At the ωB97X-D3(BJ) level, the gas-phase TaH$_{3}$I$_{2}$···BH$_{3}$ adduct formed prior to ligand exchange to TaH$_{4}$I and BH$_{2}$I (singlet) shows a d(Ta–I) for the bond broken by the reaction of 2.64 angstrom, a Ta–I Mayer BO (bond cleaved in the reaction) of 1.19, a d(B–H) for the bond broken by the reaction of 1.28 angstrom, a B–H Mayer BO (bond cleaved in the reaction) of 0.61, a Ta–H distance (bond formed in the reaction) of 1.96 angstrom and a Mayer bond order of the Ta–H bond formed in the reaction of 0.35.

According to ωB97X-D3(BJ), the gas-phase protolysis Ta(CH3O)2I3 + CH3OH → Ta(CH3O)3I2 + HI has a d(Ta-I) for the reacting bond of reactant 1 of 2.66 angstrom, a MBO of the reacting Ta–I bond in reactant 1 of 1.07, an atomic charge of Ta in the first reactant from Hirshfeld population analysis of 0.53 e, a length of the reacting H–O bond in the second reactant of 0.96 angstrom and a BO_Mayer(H–O) of the reacting bond in reactant 2 of 0.98.